Calculated properties

Q: What does r²SCAN+rVV10 give for a (1 1 4)-oriented surface of defect chalcopyrite HgAl2S4?
A: The surface energy σ is 0.8 J m-2.

Task: estimate the r²SCAN result for monoclinic Nb2 Pd1 S5 (C2/m).
Answer: ΔEf -1.0 eV per atom

Q: What does Boltzmann equation in r²SCAN, with B's mass set to 26.5 give for orthorhombic iron diboride (FeB2) (Pnma) (temperature: 300, mass of: B, mass: 26.5)?
A: The directionally averaged κL at 300 K from the r2SCAN phonon BTE with one element's mass altered is 34.44 W/mK, the largest principal value of the r2SCAN BTE lattice thermal conductivity tensor at 300 K with the mass of one element artificially altered is 38.60 W/mK, the lowest directional κL at 300 K (r2SCAN, phonon BTE, mass of one element altered) is 31.43 W/mK, the ratio of κph along the most conductive direction to that along the least conductive at 300 K with one element assigned a different mass (Boltzmann transport, r²SCAN meta-GGA) is 1.23, the direction-averaged κL at 300 K without isotope scattering (r2SCAN phonon BTE, modified atomic mass for one element) is 40.91 W/mK and the mean fractional linewidth ⟨Γ/ω⟩ at T = 300 K from the phonon BTE (r2SCAN, one element assigned a different mass) is 0.32 %.

Q: What does r²SCAN give for ABW-type CsFeSiO4 (gap: HSE06, wavelength: 589, thickness: 500)?
A: The computed EP at the smallest direct gap is 0.02 eV.

Task: estimate the r²SCAN+rVV10 result for hexagonal Ag1 La3 Se7 Sn1 (P6_3).
Answer: maximum directional lattice thermal conductivity at 300 K from the Boltzmann transport equation with r2SCAN 1.44 W/mK

Task: estimate the HSE result for orthorhombic Mg2 S3 Zn1 (Cmc2_1) (temperature: 300, grain: 20).
Answer: lattice part of the thermal conductivity parallel to c at 300 K (Boltzmann transport theory, HSE06 hybrid DFT) 15.79 W/mK

Task: estimate the revTPSS result for rhombohedral Co9 Ti2 W1 (R3m).
Answer: cell volume per atom 11 Å3/atom

Q: What does r²SCAN+rVV10 give for CrVO4-type thallium(III) phosphate?
A: The computed band gap is 1.4 eV.

Task: estimate the r²SCAN result for a (1 0 0)-oriented surface of cubic Co3 N1 W3 (Fd-3m).
Answer: surface energy σ 2.7 J m-2

Task: estimate the r²SCAN result for a (1 1 0)-oriented surface of monoclinic C2 Fe5 (C2/c).
Answer: surface energy σ 2.2 J m-2

Task: estimate the r²SCAN+U, with HSE06's ε∞ result for orthorhombic Li1 O5 V2 (Pmn2_1).
Answer: highest zone-centre phonon wavenumber with the longitudinal-optical (LO) correction 1079 cm⁻¹ and refractive index for light polarised along the slowest principal axis 2.20

Q: What does Boltzmann equation in r²SCAN give for half-Heusler yttrium platinum antimonide?
A: The fractional contribution of intermode tunnelling to κph at T = 300 K from the phonon Boltzmann equation in r2SCAN is 1.14 %, the ratio of κL in the most conductive direction to that in the least conductive at 300 K (Boltzmann transport, r²SCAN) is 1.00, the lattice thermal conductivity along the least conductive direction at 300 K (BTE, r2SCAN) is 4.18 W/mK, the mean relative phonon linewidth at 300 K (BTE, r2SCAN) is 1.27 % and the mean phonon thermal conductivity at 300 K calculated with the r2SCAN functional is 4.18 W/mK.

Task: estimate the r²SCAN+rVV10 result for a (0 5 1)-oriented surface of orthorhombic Cu2 In2 Mg1 S5 (C222_1).
Answer: surface energy σ 0.7 J m-2

Q: What does r²SCAN give for a (11-21)-oriented surface of trigonal Ca1 Se5 Zn4 (P3m1)?
A: The surface energy σ is 0.3 J m-2.

Task: estimate the strained cells' levels (r²SCAN, without spin-orbit coupling) result for tetragonal As4 Be1 Cd1 Si2 (I-4).
Answer: deformation potential E_def of the valence band 2.4 eV

Q: What does r²SCAN, harmonic give for tetragonal Al4 Ni3 Rh1 (P4/mmm)?
A: The lowest Γ-point optical phonon frequency (r2SCAN, negative if imaginary) is 111 cm⁻¹, the highest Γ-point phonon frequency without LO-TO splitting (r2SCAN) is 402 cm⁻¹, the lowest cell-doubling phonon frequency (r2SCAN, negative if imaginary) is 59 cm⁻¹, the largest imaginary phonon frequency (r2SCAN, given as negative, 0 if none) is 0 cm⁻¹, the max. phonon freq. (r2SCAN) is 402 cm⁻¹ and the r²SCAN mean phonon frequency is 238 cm⁻¹.

Q: What does r²SCAN give for orthorhombic B4 Ni1 Zr1 (Cmmm)?
A: The density is 6.03 g/cm³, the energy above the convex hull of competing phases is 9 meV per atom, the cohesive energy is 6.46 eV per atom and the DOS(EF) is 0.29 per eV per atom.

Task: estimate the DD-r²SCANH with spin-orbit coupling result for tetragonal Ba1 Cu2 O2 (I4_1/amd).
Answer: excess of the smallest direct bandgap over the fundamental bandgap at the DD-r2SCANH level 0.00 eV

Task: estimate the phonons alone in r²SCAN, at 300 K result for cubic B1 Rh6 Sc2 (Fm-3m).
Answer: electron MFP at 300 K (r²SCAN, incl. SOC correction if any) 8.8 nm and phonon-limited electrical resistivity at 300 K 11.80 micro-ohm cm

Task: estimate the r²SCAN result for monoclinic Cd2 Hf4 O1 (C2/m).
Answer: net magnetic moment μ 0.0 μB/atom

Task: estimate the Boltzmann equation in r²SCAN result for rhombohedral As1 Gd4 Se3 (R-3m) (temperature: 300).
Answer: mean relative phonon linewidth at 300 K (BTE, r2SCAN) 0.83 % and fractional contribution of intermode tunnelling to κph at T = 300 K from the phonon Boltzmann equation in r2SCAN 1.02 %

Task: estimate the r²SCAN result for tetragonal zirconium oxysulfide.
Answer: bulk modulus B 179 GPa

Q: What does r²SCAN give for triclinic Bi4 O19 Ru6 (P1)?
A: The density is 8.00 g/cm³, the energy above the convex hull of competing phases is 77 meV per atom and the cohesive energy is 4.62 eV per atom.

Q: What does HSEsol give for monoclinic Ag2 S1 Sn1 Te2 (Cc)?
A: The computed band gap is 0.3 eV.